Computed values

compound, symmetry, system, theory, remark, result
GdHfRh2, P4/mmm, pair: Gd Hf, "PET-OMATPES scaled to r2SCAN, in a cluster expansion on structures that the potential relaxed and DFT didn't", -, "disordering temperature by a learned potential's cluster expansion, scaled to DFT 1030 K; temperature of full disorder by a learned potential's cluster expansion, scaled to DFT 1040 K; ordering energy by a learned potential's cluster expansion, scaled to DFT 40 meV per atom"
copper titanium telluride Cu4TiTe4, P-43m, -, r2SCAN meta-GGA, -, shear modulus 27 GPa; Young's modulus 70 GPa
monoclinic Cu6Sn5, -, (112) surface, r2SCAN meta-GGA, -, adsorption energy of H by r2SCAN -0.098 eV
praseodymium indium oxide PrInO3, P63cm, -, HSE06 hybrid DFT, 4f levels left out, theoretical least direct gap 3.78 eV; theoretical band gap with spin-orbit coupling 3.55 eV
intermetallic HoCuPb, P63/mmc, -, r2SCAN meta-GGA, 4f moments left out, net moment 0.00 μB/atom
sodium calcium manganese nitride Na3CaMnN3, C2/m, neutral N monovacancy (V_N), r2SCAN meta-GGA, -, change of the net moment by a vacancy 2.17 μB
intermetallic Y6CoBi2, P-62m, -, r2SCAN meta-GGA, -, net moment 0.39 μB/atom
intermetallic HfPtZn2, Fm-3m, -, r2SCAN meta-GGA, -, volume 15.3 Å³/atom
Cs2(NO2)(NO3), Ima2, -, HSE06 hybrid DFT, -, theoretical band gap 4.25 eV
CuGeAsSe, Pca21, -, HSE06 hybrid DFT, -, theoretical least direct gap 0.70 eV; theoretical band gap with spin-orbit coupling 0.64 eV
intermetallic TaPt2Cu, Pmmn, -, r2SCAN meta-GGA, -, shear modulus 93 GPa; Young's modulus 249 GPa
Ba9Ge4O, I4/m, -, HSE06 hybrid DFT, -, theoretical band gap 0.44 eV
SrB2O4, Pbcn, -, r2SCAN meta-GGA, -, depth of the self-trapped hole's level 2.44 eV; hole self-trapping energy 1.015 eV
CaLa2GeO6, P21/c, -, r2SCAN meta-GGA, -, volume 13.2 Å³/atom
Ag2CdSiS4, Pmn21, -, r2SCAN+rVV10, -, density 4.60 g/cm³; energy above competing phases -7 meV/atom; cohesive energy 3.66 eV/atom
intermetallic Nb2PdIn, Fm-3m, -, r2SCAN meta-GGA, -, net moment 0.00 μB/atom
ScAlN2, Pmc21, -, r2SCAN meta-GGA, -, energy of formation -1.71 eV/atom
double perovskite Sr2InTaO6, -, -, r2SCAN meta-GGA, -, "mean linear thermal expansion at 300 K in the full quasi-harmonic approximation by r2SCAN 8.4 10⁻⁶/K; share of the positive part of the expansion at 300 K that modes with a negative Grüneisen parameter cancel, by r2SCAN 0.00 %"
In2CrTe4, P-3m1, -, r2SCAN+rVV10, -, energy of formation -0.40 eV/atom
rubidium zinc sulfide Rb2Zn3S4, Ibam, -, r2SCAN meta-GGA, -, electronic permittivity by r2SCAN 4.20
copper zirconium sulfide CuZr4S8, F-43m, (100) surface, r2SCAN meta-GGA, -, adsorption energy of OH by r2SCAN -1.02 eV
zinc-blende MgS, -, -, r2SCAN+rVV10, -, theoretical band gap 4.12 eV
NaGe3P3, Pmc21, -, r2SCAN meta-GGA, -, net moment 0.00 μB/atom
tantalum sulfide TaS3, C2/m, -, r2SCAN meta-GGA, -, energy of formation -0.95 eV/atom